Simulation summary

| formula | symmetry | case | functional | result |
|---|---|---|---|---|
| Hf2ZrMoN2 | Amm2 | on the lattice of Hf2TiMoN2 | HSE06 | density of states within about 0.2 eV of the Fermi level 0.303 states/eV per atom |
| Ni5Cu | P-6m2 | -1.5% biaxial strain in the (0001) plane | HSE06 | net magnetic moment 0.72 μB/atom |